Computed values

a perfect crystal of fcc Cu, pulled normal to (114) at 0 K with the lateral lattice held and no shear, in its smallest cell, which allows no slip, tension positive / RPBE / stress along the loading direction at 18% strain 16.3 GPa / stress along the loading direction at 21% strain 17.2 GPa / stress along the loading direction at 24% strain 17.8 GPa / stress along the loading direction at 27% strain 18.1 GPa / stress along the loading direction at 30% strain 18.1 GPa / stress along the loading direction at 31.5% strain 18.1 GPa
the transition state of the gas-phase protolysis Mo(N(CH3)2)4 + CH3CH(CH3)OH → Mo(CH3CH(CH3)O)(N(CH3)2)3 + HN(CH3)2, singlet path / ωB97X-D3(BJ) / distance between the H and N atoms of the bond being made 1.22 Å / Mayer bond order of the developing hydrogen–nitrogen bond 0.51
gallium monoarsenide, Ga-site Pt, charge +1, spin 1, about Cs symmetry, nucleus: Ga with 4 As at 2.44 to 2.47 Å, 4.04 Å from the atom with the most spin, mean of 3 alike / hybrid DFT (HSE06) (remark: the ground state is unsure; sensitive to the k-mesh; rough, as it's sensitive to the k-mesh; the isotropic part lacks core polarization) / gallium-69 hyperfine parameter along the principal axis of weakest coupling 30.3 MHz / intermediate-magnitude principal value of the ⁶⁹Ga hyperfine tensor 31.0 MHz / principal value of A(⁶⁹Ga) with the greatest magnitude 41.4 MHz
SiMe3(NHSiMe3) adsorbed on GaN(0001), with OH on three in four of the top Ga atoms and H2O on the rest, molecularly adsorbed at 0.95 per nm² / HSE06-D3//r2SCAN+rVV10 (remark: not checked against measurements; the slab has an unscreened polarization field; the surface is metastable, as it has a lower form) / E_ads (negative for stable adsorption) -0.67 eV
wurtzite AlN [P63mc], Si on Al's site next to a vacancy of Al, net spin 1 μB at charge -1 and 0 μB at charge -2, in a metastable form at charge -1 / HISS / total mass-weighted distortion ΔQ (-1/-2) 1.31 amu^½ Å / maximum atomic displacement between charge states -1 and -2 0.13 Å
rutile GeO2 (P42/mnm) with Mo/(Mo+Ge) = 2.08% (7.5×10²⁰ cm⁻³), non-SOC calculation, ordered array of neutral impurities, host at its undoped r2SCAN lattice constants / DFT (r2SCAN) (remark: not checked against measurements) / theoretical mean energy of the lowest spin-majority Mo d level within the gap, measured from the valence-band maximum 0.98 eV / theoretical bottom of the lowest majority-spin Mo d level in the gap (above the valence band edge) 0.97 eV / theoretical upper edge of the lowest majority-spin Mo d gap state, relative to the VBM 0.98 eV / occupancy of the lowest-lying majority-spin Mo d gap state 100 % / share on Mo of the lowest majority-spin Mo d level in the gap 79 %
the reaction COH* → CO* + H* on Al/Cu-terminated η2-CuAl(001) (axes b < c < a) / rev-vdW-DF2 (remark: not checked against measurements) / energy of reaction with all species adsorbed separately -0.78 eV
Os2Al3 [I4/mmm], free-standing 1.88 nm thick (101) film, 31 atomic layers, both faces Al-terminated and cut 0.59 Å above the next Al layer / PBEsol on rescaled r2SCAN geometries (remark: functionals differ widely on its moments) / density of states at the Fermi level 0.479 states/(eV atom)